First-principles data

harmonic transition-state theory on optB88-vdW//rev-vdW-DF2 predicts that the HF(a) → F(a) + H(a) dissociation step on the Mo(321) facet (remark: the same calculation in rev-vdW-DF2 missed its lab check on barriers) has a log10(k1/s⁻¹), forward step, T = 200 °C of 12.8, a log10(k1/s⁻¹), forward step, T = 300 °C of 12.8, a log10(k1/s⁻¹), forward step, T = 400 °C of 12.8, a log10(k_rev/s⁻¹) at 300 °C, per site at unit coverages of -6.1 and a log10 of the reactive uptake coefficient per gas-surface collision at T = 300 °C of 0.0.
harmonic transition-state theory on rev-vdW-DF2 predicts that CH₃CH* + O* -> CH₃C* + OH* on Ru (10-15) (remark: this method missed its lab check on barriers) has a log10 of the forward reaction rate per site in s⁻¹ at unit coverages and 200 °C of -1.2, a log10 of the forward reaction rate per site in s⁻¹ at unit coverages and 300 °C of 1.3, a log10 of the forward reaction rate per site in s⁻¹ at unit coverages and 400 °C of 3.0 and a log10(k_rev/s⁻¹) at 300 °C, per site at unit coverages of -0.7.